Q: What does r²SCAN ΔSCF give for a Zn atom (neighbours O at 1.92, 2.00 and 2.06 Å; H at 1.59 Å; nearest metal Ga at 2.83 Å; 1.59 Å from the defect) at an O vacancy holding two H (charge 0; as two H on metals; the missing O was bonded to 2 Ga and 1 Zn; nearest metals Ga at 1.8 Å, Ga at 1.9 Å, Zn at 2.4 Å, Zn at 2.6 Å and Ga at 3.4 Å) in Ga-Zn-O in the amorphous phase (Ga:Zn at. ratio 1:1) (remark: not checked against measurements; a learned potential made the glass; includes a lasting rearrangement of the glass)?
A: The Zn 2p binding energy relative to the average for zinc in the defect-free film is 0.49 eV.

Task: estimate the r²SCAN on r²SCAN+rVV10 geometries result for a B atom (in BCl2; bonded to 2 Cl, and to C of the surface) of reacted BCl3 (split into BCl2 (on C) and Cl (on C)) on symmetrically dimerized bare diamond(100)(2×1) surface (0.99 nm⁻² coverage) (remark: other products may be lower; less sure, as electrons probably drifted into a level that the hole pulls down).
Answer: atoms-in-molecules (AIM) charge on B with the core vacancy present and its charge counted 0.43 e and screening electrons gained by the adsorbate with the core hole (Bader count, which overstates charge transfer) 1.23

Q: What does harmonic transition-state theory on r²SCAN+rVV10//rev-vdW-DF2 give for the reaction Rh(C2H4)2(acac)* → Rh(C2H4)(acac)* + C2H4* on Rh(111) precovered with 23.5 B per nm² (1.57 nm² cell, acac: acetylacetonate) (remark: the same calculation in rev-vdW-DF2 missed its lab check on clean surfaces' barriers; the layer has a lower arrangement that the search missed; the surface itself rearranges; the search may have missed a lower arrangement of the layer; the slab's lower magnetic state isn't used; may be too fast, as any rise to the separated fragments isn't counted)?
A: The log10 of the reaction probability per incident gas molecule at 300 °C is 0.0.

Q: What does HSE06 on r²SCAN geometries give for an O atom (bonded to 2 In and 1 Zn at 2.06 to 2.20 Å) in amorphous 4:1:1 indium-gallium-zinc oxide (non-defective cell, melt-quench realization 7) (remark: such values missed their lab check; a learned potential made the glass)?
A: The C_Q (e²qQ/h) of ¹⁷O is -3.35 MHz.

Task: estimate the G0W0@ωB97X-D3(BJ)//ωB97X-D3(BJ) result for gaseous AlH(NEt2) (name: (diethylamido)hydridoaluminium) (remark: not checked against measurements).
Answer: IE of occupied level 13, numbered from the top with degenerate levels merged 16.0 eV, IE of occupied level 14, numbered from the top with degenerate levels merged 19.2 eV, IE of occupied level 15, numbered from the top with degenerate levels merged 20.6 eV, IE of occupied level 16, numbered from the top with degenerate levels merged 22.9 eV, IE of occupied level 17, numbered from the top with degenerate levels merged 24.4 eV and IE of occupied level 18, numbered from the top with degenerate levels merged 27.4 eV

Q: What does DFT (LDA) give for a TiO₂/GeO₂ superlattice (rutile phase, (101) stacking) (2/2 periodicity in cation planes, lattice fixed at its zero-stress parameters, space group P21/c, directions as in ideal rutile, single domain at T = 0 K) (remark: the same calculation in r2SCAN+rVV10 missed its lab check; undoped rutile TiO2 comes out much too soft)?
A: The isotropic average of the static dielectric tensor is 30.1, the static permittivity ε⊥ perpendicular to the layers is 23.4, the static dielectric constant ε0 in the a direction is 28.8, the static relative permittivity along the b axis is 37.3 and the static relative permittivity along the c axis is 24.2.

Task: estimate the PBEsol on HSE06 geometries result for an Y-on-Zr substitution next to a C-on-O substitution (YZr–CO) in baddeleyite (ZrO₂) (charge +2, spin 1/2, on the O site with 3 Zr at a mean 2.09 Å, about C1 symmetry, nucleus: Y with 6 O at 2.15 to 2.30 Å and 1 C at 2.67 Å, part of the defect, 2.67 Å from the atom with the most spin) (remark: the isotropic part lacks core polarization).
Answer: A_iso(⁸⁹Y) 1.40 MHz and ⁸⁹Y dipolar hyperfine coupling constant T (A∥ = A_iso + 2T) -0.26 MHz

Task: estimate the ωB97M-V/SMD//B3LYP-D4 with no outer waters result for the aqueous conversion of [VF(OH)2(H2O)3] (octahedral, triplet) to [VF(OH)2(H2O)2] (trigonal bipyramidal, triplet) (water gained or lost referenced to the liquid) (remark: not checked against measurements).
Answer: ΔG°(25 °C) -5.4 kJ mol⁻¹

Task: estimate the ωB97M-V//ωB97X-D3(BJ) result for the gas-phase dissociative electron attachment e⁻ + Sc(NHMe)3 → Sc(NHMe)2⁻ + NHMe (remark: not checked against measurements).
Answer: thermodynamic threshold (T = 0 K) 3.36 eV

Q: What does r²SCAN+rVV10//rev-vdW-DF2 give for surface-bound CH₃NCH₂ on silicon-terminated Mo₅Si₃(110) (remark: the same calculation in rev-vdW-DF2 missed its lab check)?
A: The chemisorption or physisorption energy (negative if bound) is -2.45 eV and the formation energy referenced to gas-phase CH₄, NH₃ and H₂ is 1.04 eV.

Q: What does ωB97M-V/SMD//B3LYP-D4 give for the first transition state in the aqueous oxidation of the Si-H bond of SiH2(GeH3)-H (a cluster model of SiGe) by H2O2 with NH3 (3 further explicit waters, etchant at 1 mol/L, its parts already together, multistep oxidation; at this point: Si-O forms)?
A: The Si–H(leaving group) Wiberg bond index is 0.94, the charge of the central Si in Knizia's intrinsic atomic orbital scheme is 0.49 e, the IAO partial charge of the leaving hydrogen atom is -0.15 e and the bond order (Wiberg) of the nascent Si–O bond is 0.17.

Q: What does hybrid DFT (HSE06) give for a Zr-on-Si substitution next to a Ga-on-Si substitution (ZrSi–GaSi) in alpha-quartz SiO₂ [P3₂21] (charge 0, spin 1/2, about C1 symmetry, nucleus: Si with 4 O at 1.61 to 1.63 Å, 3.21 Å from the atom with the most spin) (remark: HSE06, which gave the structure, may spread the hole too far; the isotropic part lacks core polarization)?
A: The ²⁹Si isotropic hf coupling (Axx + Ayy + Azz)/3 is 0.45 MHz and the A_dip(²⁹Si) (A∥ = A_iso + 2A_dip) is -0.41 MHz.

Task: estimate the HISS result for a regular Si-O bond near the interface of amorphous SiO2 on β-Ga2O3(-201) (1.7 Å into the amorphous SiO2 from interface 1, total charge 0, reaction: Si-O + a free H atom → Si• + H-O) (remark: one path at one site in one model; the bonds that change differ from those named; an end point may not be fully relaxed; a higher saddle may be missing; more than one step, with one saddle converged; the path dips below its start; the reactants have a lower arrangement; not checked against measurements).
Answer: activation barrier in the forward direction 1.01 eV

Task: estimate the r²SCAN+rVV10 result for the reaction Co* + 2 Cl* + 2 THF(g) → CoCl2(THF)2(g) at the added Co atom (originally bonded to 4 Cl) on CoCl₂(101̄4) + 1 CoCl₂ unit (surface unit cell of 1.49 nm²) (remark: not checked against measurements).
Answer: overall reaction energy, normalized per atom removed -0.69 eV

Q: What does LAK on r²SCAN geometries give for an O atom (bonded to 2 In and 1 Ga; 2.92 Å from the defect) at an O vacancy with one H 2.6 Å away (charge -1; as H on metal; the missing O was bonded to 3 In and 1 Ga; the metals nearest to the vacant site are In at 1.7 Å, Ga at 2.2 Å, In at 2.2 Å, Ga at 2.5 Å and Ga at 3.5 Å) in In-Ga-O in the amorphous phase (In:Ga at. ratio 2:1) (remark: such values missed their lab check; a learned potential made the glass; metals trap two of the electrons, and in HSE06 such forms are almost never as stable as charge +1)?
A: The C_Q (e²qQ/h) of ¹⁷O is 3.21 MHz.

Task: estimate the r²SCAN+rVV10 result for the band of the Al-O stretch of OH bonded to Al and In (one mode per cell) at the reacting site before the step O-H* + O-AlCl2* → (O)2AlCl* + HCl (earlier: AlCl3 monomer binds at O-H and loses Cl as HCl) on amorphous InGaZnO₄ surface carrying 6.9 × 10¹⁴ OH/cm² (1.2 nm² supercell) (remark: one small patch, and a learned potential made the glass; other bonds also changed, which the equation doesn't show).
Answer: bond length averaged over the stretching bonds 1.786 Å and bond-parallel Cartesian force constant k∥ between the two bonded atoms 13.2 eV/Å²

Task: estimate the LC-ωPBE-D3(BJ)/SMD//B3LYP-D4 result for the cleavage of the Ga–N bond by aqueous OH⁻ in the Ga(OH)F(H₂O)-NHGa(OH)₂(H₂O) cluster model of GaN (3 additional explicit water molecules, 1 M etchant, hydrolysis) (remark: this method missed its lab check; the change with temperature is unreliable; the metal has fewer neighbors than in many solids, so may react far more easily than its film; the metal may hold too few waters; ωB97M-V's barriers on metals are below measured ones; forms with a further bridge, which can be much lower, were left out).
Answer: log10 of the Eyring rate constant per bond (s⁻¹) at 80 °C and 1 M etchant 4.2

Task: estimate the B3LYP-D4/C-PCM result for the aqueous oxidation of the Ge-Ge bond of GeH(GeH3)2-GeH3 (a cluster model of germanium) by ClO⁻ (3 further explicit waters, etchant at 1 mol/L, one-step oxidation) (remark: this method missed its lab check; only the oxidant's O transfer was searched, and its Cl transfer may be much faster; ωB97M-V's barriers for Ge and SiGe are far above those from measured etch rates).
Answer: free energy rise between the two structures that determine the ωB97M-V barrier (25 °C) 109.4 kJ mol⁻¹

Q: What does HSE06 on r²SCAN+rVV10 geometries give for antipolar orthorhombic (Pbca) HfO2 with Y on 6.25% of the cation sites, Gd on 6.25% of the cation sites and compensating vacancies on 3.12% of the O sites (stress-free, one quasi-random Hf28Y2Gd2O62 cell) (remark: not checked against measurements; 4f levels left out)?
A: The HOMO energy relative to the polar Pca2_1 phase, anion-aligned is -0.05 eV and the lowest unoccupied level relative to that of the polar Pca21 phase, aligned at the anions is 0.31 eV.

Q: What does DFT (PBEsol) give for a single W adatom at a B step (with a triangular microfacet) of Mg(0001) (remark: the same calculation in r2SCAN+rVV10 missed its lab check on metal adatoms; the adatom is metastable, as it's lower once it enters or rearranges the surface; functionals disagree on its spin)?
A: The step-foot adsorption energy, E_ads = E(slab+atom) − E(slab) − E(atom) is -3.970 eV.

Q: What does r²SCAN ΔSCF on r²SCAN+rVV10 geometries give for a Ti atom (in Cl3Ti; bonded to 3 Cl, and to 3 Ir of the surface) of the adsorbed product of the step TiCl4 → TiCl3* + Cl* on bare Ir(111) slab (0.98 nm⁻² coverage) (remark: not checked against measurements; the product may have lower forms; less sure for a transition metal in a compound)?
A: The XPS chemical shift of Ti 2p3/2 vs. Ti bonded to 4 Cl in TiCl₄(g) (adsorbate-free surface work function added) is -4.20 eV, the initial-state Ti 2p3/2 binding energy shift (vs. Ti bound to 4 Cl in gaseous TiCl₄, work function of the adsorbate-free surface added) is -0.82 eV and the final-state (FS) term of the Ti 2p3/2 CLS (ref. Ti bound to 4 Cl in TiCl₄ gas, adsorbate-free surface WF added) is -3.38 eV.

Q: What does DFT (r2SCAN) give for an O atom (bonded to 1 Ga and 2 Zn; to 1 Ga and 3 Zn without the defect; 1.71 Å from the defect) at interstitial H (charge +1; as a hydroxyl; nearest metals Zn at 2.3 Å, Zn at 2.4 Å, Ga at 2.5 Å, Zn at 2.8 Å and Zn at 3.0 Å) in Ga-Zn-O in the amorphous phase (Ga:Zn at. ratio 1:2) (remark: not checked against measurements; a learned potential made the glass; without the cell's charged background, about 0.2 eV higher per unit of positive charge; with the core hole its sign may differ)?
A: The initial-state O 1s core-level binding energy shift relative to the O average in the defect-free film is -0.03 eV and the initial-state chemical shift of the O 1s XPS binding energy from the same atom's defect-free value is -0.15 eV.

Task: estimate the r²SCAN molecular dynamics result for the recoil ejection of HfF5 from the surface of rearranged form of amorphous HfO2 with F, then modified (O replaced by 2 F: 5.0 per nm²) (kick along the outward normal to the group HfF5 as a whole with ligands that it shared with its neighbours, which has 2 Hf-F and 4 F-Hf bonds to the surface and whose Hf lies 1.82 Å below the highest atom, 1.19 nm² cell at 0 K, one trajectory after a recoil of 7.741 eV, the departing fragment being the kicked atoms with any ligands that hung on them, less any that have broken away) (remark: may be off, as the trajectory didn't conserve energy well; a learned potential made the glass).
Answer: local magnetic moment of the ejected fragment (atomic spheres) at 23.04 fs 0.00 μ_B, local magnetic moment of the ejected fragment (atomic spheres) at 53.04 fs 0.00 μ_B, local magnetic moment of the ejected fragment (atomic spheres) at 89.04 fs 0.00 μ_B, local magnetic moment of the ejected fragment (atomic spheres) at 140.04 fs 0.00 μ_B, local magnetic moment of the ejected fragment (atomic spheres) at 212.04 fs 0.00 μ_B and local magnetic moment of the ejected fragment (atomic spheres) at 314.03 fs 0.00 μ_B

Task: estimate the r²SCAN-D4/SMD//B3LYP-D4 result for hydrolysis of Si-O in Si(OH)₃-OH by water with HF assisting, in aqueous solution (3 additional explicit water molecules, 1 M etchant, associative mechanism) (remark: this method missed its lab check).
Answer: ΔG‡ at 25 °C (maximum rise in G from the reactants or any prior minimum) 71.3 kJ mol⁻¹ and log10 of the Eyring rate constant per bond (s⁻¹) at 25 °C and 1 M etchant 0.3